Simulation summary

1. Y₂ScRh₃ in Cmmm: r2SCAN meta-GGA (remark: doubtful) density of electronic states g(E) within roughly 0.2 eV on either side of the Fermi level 0.373 states/eV per atom
2. Te in Pm-3m, (110) surface, 8.9 Å film: DFT (PBEsol) density of electronic states g(E) within roughly 0.2 eV on either side of the Fermi level 0.727 states/eV per atom
3. NbTi₂SnS₈ in C2, nanosheet, 2-layer stack: rVV10 density of electronic states g(E) within roughly 0.2 eV on either side of the Fermi level 0.271 states/eV per atom
4. TiRuAgAl in I-4m2: HSEsol density of electronic states g(E) within roughly 0.2 eV on either side of the Fermi level 0.472 states/eV per atom, average band velocity magnitude at EF 4.830 10⁵ m/s
5. CoGe₂, (100)-oriented slab, roughly 7 Å in thickness, outermost Co sites occupied by Ir: HISS+SOC density of electronic states g(E) within roughly 0.2 eV on either side of the Fermi level 0.336 states/eV per atom
6. TaRu, (010)-oriented slab, thickness t ≈ 10 Å: HSE12s density of electronic states g(E) within roughly 0.2 eV on either side of the Fermi level 0.545 states/eV per atom
7. (100) Ag₂Cu₃ surface in P4/nmm, film 11.5 angstroms in thickness: DFT (PBEsol) (remark: doubtful) density of electronic states g(E) within roughly 0.2 eV on either side of the Fermi level 0.277 states/eV per atom
8. PdNiSn in P-62m, (10-10) surface, 12.2 Å film: DFT (PBEsol) density of electronic states g(E) within roughly 0.2 eV on either side of the Fermi level 0.470 states/eV per atom
9. MnFe5Ni4 in P4mm, (110) surface, 5.2 Å film: DFT (PBEsol) density of electronic states g(E) within roughly 0.2 eV on either side of the Fermi level 1.066 states/eV per atom, spin polarization P close to the Fermi level -51.28 %, maximum site-projected spin moment 3.825 μ_B
10. CaAg2Sn in Pmmn, (100) surface, 12.2 Å film: v2-sregTM density of electronic states g(E) within roughly 0.2 eV on either side of the Fermi level 0.308 states/eV per atom
11. MnPdNiGa in I-4m2, (100) surface, 3.8 Å film: HISS density of electronic states g(E) within roughly 0.2 eV on either side of the Fermi level 0.390 states/eV per atom, maximum site-projected spin moment 4.517 μ_B
12. Mg3Ru in I4/mmm, (100) surface, 6.1 Å film: HSE06 hybrid DFT (remark: doubtful: the cell's symmetry or starting geometry may have kept it from a lower structure) density of electronic states g(E) within roughly 0.2 eV on either side of the Fermi level 0.547 states/eV per atom
13. (100) NpFe₂Si₂ surface in I4/mmm, film 3.9 angstroms in thickness: N12 density of electronic states g(E) within roughly 0.2 eV on either side of the Fermi level 1.001 states/eV per atom, spin polarization P close to the Fermi level 50.67 %, maximum site-projected spin moment 1.813 μ_B
14. (112̄0) Ru₂CoAg surface in P3m1, film 6.7 angstroms in thickness: r2SCAN meta-GGA density of electronic states g(E) within roughly 0.2 eV on either side of the Fermi level 0.744 states/eV per atom, spin polarization P close to the Fermi level -5.66 %, maximum site-projected spin moment 2.124 μ_B
15. Pt₄Ni₅ in I4/mmm: HSE06 hybrid DFT (remark: doubtful: the cells may be in different spin or electronic states, so their differences needn't come from the stated change) density of electronic states g(E) within roughly 0.2 eV on either side of the Fermi level 0.421 states/eV per atom, spin polarization P close to the Fermi level -50.23 %, maximum site-projected spin moment 1.194 μ_B
16. (101̄1) Cu₃Ge surface in P6₃/mmc, film 12.2 angstroms in thickness: r2SCAN+rVV10 density of electronic states g(E) within roughly 0.2 eV on either side of the Fermi level 0.295 states/eV per atom
17. Pt3Ga in I4/mcm: TM density of electronic states g(E) within roughly 0.2 eV on either side of the Fermi level 0.538 states/eV per atom
18. (101̄0) Sr₂CaAg₃ surface in P3̄m1, film 13.9 angstroms in thickness: r2SCAN+SOC density of electronic states g(E) within roughly 0.2 eV on either side of the Fermi level 0.780 states/eV per atom
19. NiCu₈ in I4/mmm: DFT (PBEsol) density of electronic states g(E) within roughly 0.2 eV on either side of the Fermi level 0.323 states/eV per atom, G_VRH 67.14 GPa, modulus of elasticity (Hill average) 178.7 GPa, elastic stiffness c11 287.2 GPa, elastic stiffness c12 88.34 GPa, elastic stiffness c13 152.3 GPa
20. (101̄0) Ca₃AuIn₃Ge₂ surface in P6̄2m, film 12.7 angstroms in thickness: r2SCAN+SOC density of electronic states g(E) within roughly 0.2 eV on either side of the Fermi level 0.322 states/eV per atom
21. (101) NiAu₄Cu₅ surface in P4/mmm, film 11.0 angstroms in thickness: DFT (PBEsol) (remark: doubtful) density of electronic states g(E) within roughly 0.2 eV on either side of the Fermi level 0.527 states/eV per atom
22. (001) CuPtSb surface in Cmce, film 6.4 angstroms in thickness: r2SCAN meta-GGA density of electronic states g(E) within roughly 0.2 eV on either side of the Fermi level 0.450 states/eV per atom
23. (101̄0) Zn₂Al₇ surface in P3̄1m, film 4.2 angstroms in thickness: HSE06 hybrid DFT density of electronic states g(E) within roughly 0.2 eV on either side of the Fermi level 0.372 states/eV per atom
24. Hf3PtAl3Ge2 in P-62m, (10-10) surface, 5.9 Å film: HSE12s density of electronic states g(E) within roughly 0.2 eV on either side of the Fermi level 0.457 states/eV per atom
25. (101) Sc₂RuZn₂ surface in I4/mmm, film 12.6 angstroms in thickness: DFT (PBEsol) (remark: doubtful) density of electronic states g(E) within roughly 0.2 eV on either side of the Fermi level 0.447 states/eV per atom
26. (110) Hf₂VPt surface in P4/mmm, film 6.9 angstroms in thickness: BLYP density of electronic states g(E) within roughly 0.2 eV on either side of the Fermi level 1.155 states/eV per atom, spin polarization P close to the Fermi level -19.87 %, maximum site-projected spin moment 2.341 μ_B
27. HfSi2, (0001) film, about 11 Å thick, with Nb for the outermost Hf: r2SCAN meta-GGA density of electronic states g(E) within roughly 0.2 eV on either side of the Fermi level 0.569 states/eV per atom
28. (101̄0) ZrTaAlC surface in P6₃mc, film 13.7 angstroms in thickness: r2SCAN+SOC density of electronic states g(E) within roughly 0.2 eV on either side of the Fermi level 0.518 states/eV per atom
29. (010) Ag₅Cu₄ surface in Fmm2, film 11.8 angstroms in thickness: HSE12 density of electronic states g(E) within roughly 0.2 eV on either side of the Fermi level 0.244 states/eV per atom
30. (110) Ti₂VSn surface in P4/mmm, film 4.7 angstroms in thickness: HSE06 hybrid DFT density of electronic states g(E) within roughly 0.2 eV on either side of the Fermi level 0.319 states/eV per atom, spin polarization P close to the Fermi level 6.79 %, maximum site-projected spin moment 2.295 μ_B
31. (001) epsilon-FeSi-type NiSi surface, film 8.9 angstroms in thickness: DFT-LDA density of electronic states g(E) within roughly 0.2 eV on either side of the Fermi level 0.317 states/eV per atom
32. BaAu2InSn in P4/nmm, (110) surface, 7.3 Å film: DFT (PBEsol) density of electronic states g(E) within roughly 0.2 eV on either side of the Fermi level 0.582 states/eV per atom